Simulation summary

- amorphous In-Ga-Zn oxide (In:Ga:Zn = 3:1:1), O atom (neighbours Zn at 1.92 Å (which has 4 O), Zn at 1.94 Å (4 O), Zn at 1.96 Å (4 O), In at 2.17 Å (6 O); 2.98 Å from the defect) at an O vacancy (charge 0; the missing O was bonded to 2 In and 2 Zn; nearest metals In at 1.7 Å, Zn at 2.1 Å, In at 2.2 Å, Zn at 2.6 Å and Ga at 3.2 Å): r²SCAN with half a core hole (remark: such values missed their lab check; a learned potential made the glass) O K-edge absorption onset shift relative to the same atom without the defect -0.15 eV, O K-edge absorption centroid shift relative to the same atom without the defect -0.03 eV
- gas-phase dissociative electron attachment e⁻ + AlH2(hmds) → AlH2 + hmds⁻, hmds: bis(trimethylsilyl)amido: B2GP-PLYP-D3(BJ)//ωB97X-D3(BJ) (remark: not checked against measurements) thermochemical onset at 0 K 2.23 eV
- an extra Y atom in amorphous SiO2, mean over cells' lowest sites: DFT (r2SCAN) (remark: not checked against measurements; a learned potential made the glass) donor level (1+/0) above Ev 4.73 eV
- amorphous multicomponent oxide with In, Ga and Zn cations in a mole ratio of 2:3:1, O atom (bonded to 2 In and 1 Ga; 2.25 Å from the defect) at an O vacancy (charge 0; the missing O was bonded to 2 In, 1 Ga and 1 Zn; nearest metals Ga at 1.6 Å, In at 1.7 Å, Zn at 2.1 Å, In at 2.5 Å and In at 3.5 Å): HSE06 on r²SCAN geometries (remark: such values missed their lab check; a learned potential made the glass) C_Q(¹⁷O) 5.46 MHz
- Hf₀.₅Zr₀.₅O₂:Ge (6.25 cat%) in the monoclinic P21/c phase, clamped to the polar phase's (001) plane at +1% biaxial strain, in its own lowest orientation, one quasi-random Hf15Zr15Ge2O64 cell: HSE06 on r²SCAN+rVV10 geometries (remark: not checked against measurements) calculated band gap (counting any defect levels) 5.34 eV
- ferroelectric orthorhombic HfO₂, C substituting for O, in its lowest form at each charge: hybrid DFT (HSE06) (remark: not checked against measurements) change in defect formation energy at -1.5% volumetric strain under hydrostatic deformation, charge state -2, Fermi level at the VBM 180 meV, change in defect formation energy at +1.5% volumetric strain under hydrostatic deformation, charge state -2, Fermi level at the VBM -165 meV, change in defect formation energy at -2% biaxial strain in the (001) plane for charge state -2, with the Fermi level at the VBM 215 meV, change in defect formation energy at +2% biaxial strain in the (001) plane for charge state -2, with the Fermi level at the VBM -224 meV, strain-induced shift in formation energy for charge state q = -2 with EF at the valence band maximum, uniaxial stress along [100], ε = -1% -7 meV, strain-induced shift in formation energy for charge state q = -2 with EF at the valence band maximum, uniaxial stress along [100], ε = +1% 8 meV
- OsAl (Pm-3m, no. 221), chemical (antisite) disorder, long-range order parameter 0.75, where 1 is ordered and 0 random: LDA on PBEsol geometries (remark: run without spin, though such a defect may be magnetic) Fermi-level DOS per atom 0.57 states/(eV atom), energy per atom relative to the perfect crystal 0.114 eV atom⁻¹
- amorphous multicomponent oxide with In, Ga and Zn cations in a mole ratio of 1:3:2, In atom (bonded to 6 O; 3.87 Å from the defect) at an O vacancy holding two H (charge 0; as two H on metals; the missing O was bonded to 1 Ga and 3 Zn; nearest metals Ga at 1.8 Å, Zn at 2.0 Å, Zn at 2.2 Å, Zn at 2.2 Å and Ga at 3.0 Å): HSE06 on r²SCAN geometries (remark: such values missed their lab check, which had only other elements; a learned potential made the glass; the sign means little, as η is near 1) nuclear quadrupole interaction constant C_Q(¹¹⁵In) 187 MHz
- bare NiAl(110), surface Al atom (bonded to 6 Ni and 4 Al, and to B of the adsorbate; level with the adsorbate-free surface's top heavy atom; one of 2 alike) beside reacted B2H6 (split into B2H5 (on Al and Ni) and H (on Ni)), coverage 1.08 per nm²: r²SCAN+rVV10 (remark: other products may be lower) Al-Ni bond length (min) 2.42 Å, longest Al-Ni bond distance 2.57 Å, minimum bond distance r_min(Al–Al) 2.85 Å, largest bonded Al–Al distance 2.95 Å, substrate–adsorbate bond distance d(Al–B) 2.29 Å
- 4H-SiC (P6₃mc, no. 186), vacancy–Cl complex (V_{C}–Cl_{C}), on the hexagonal site of C and the hexagonal site of C, net spin 0 μB at charge +1 and 1 μB at charge 0: r²SCAN + one-dimensional multiphonon theory with HSE06 coupling (remark: the carrier changes its orbital on the way; from an extrapolated curve; near or past the s-wave limit, so it only shows fast capture; such values missed their lab check badly, and real capture can be far faster) electron capture cross-section σn at 300 K via direct multiphonon emission, defect charge q = +1 before capture 1.7e-13 cm²
- gas-phase reaction Zr(OH)2 → Zr(OH) + OH: r²SCAN-D4//PBE0-D3(BJ) (remark: not checked against measurements; a ground state's spin is unsure) bond dissociation enthalpy at 298 K 536.2 kJ mol⁻¹
- F-43m InAs containing 2.8×10²⁰ cm⁻³ of Te_As defects (1.56% of As sites), periodic array of neutral dopants, at the undoped r2SCAN+rVV10 lattice, no spin-orbit coupling: TASK on r²SCAN geometries (remark: the same calculation in HSE06 missed its lab check; the sampled k-points may miss some valleys) EF − EV 1.786 eV, doping-induced increase in optical bandgap 1.230 eV, conduction-electron optical mass m_opt 0.256 m_0, unscreened plasma energy ħω_p 1.22 eV
- sinoite (Si₂N₂O), Cu substituting for Si, charge 0, spin 3/2, about C1 symmetry, nucleus: N with 2 Si at 1.71 Å and 1 Cu at 1.88 Å, 1.88 Å from the atom with the most spin: r²SCAN on HSE06 geometries ¹⁴N quadrupole coupling constant e²qQ/h 1.73 MHz, local spin population from Voronoi analysis 0.427 electrons
- the reaction Ru(CH3C(O)CHC(CH2)O)* → Ru* + CH3C(O)CHC(CH2)O* on Ru(10-11): harmonic transition-state theory on r²SCAN+rVV10//rev-vdW-DF2 (remark: the same calculation in rev-vdW-DF2 missed its lab check on barriers) decadic logarithm of the forward rate coefficient in s⁻¹ at 200 °C 5.7, decadic logarithm of the forward rate coefficient in s⁻¹ at 300 °C 7.0, decadic logarithm of the forward rate coefficient in s⁻¹ at 400 °C 7.9, log10 of the reverse rate constant in s⁻¹ at 300 °C, per site at unit coverages 5.0
- 2H-WS2 (P63/mmc), P on W's site: r²SCAN+rVV10 unpaired-electron count n_unp at a net charge of 0 1, unpaired-electron count n_unp at a net charge of -1 0.0, on-site magnetic moment of P in the 0 charge state, integrated over the PAW sphere 0.01 Bohr magnetons
- amorphous SiO₂ with 4.1 OH/nm², (benzene)(1,3-cyclohexadiene)ruthenium adsorbed on a full inhibitor layer of (dimethylamino)trimethylsilane (bound by SiMe3(NMe2) + H* → SiC3H9* + C2H7N; 2.8 per nm²), 1.45 nm² cell: ωB97M-V//r²SCAN+rVV10 (remark: not checked against measurements; one patch of a glass that a learned potential made; the slab has a lower form) molecular ΔE_ads (negative for binding) -0.77 eV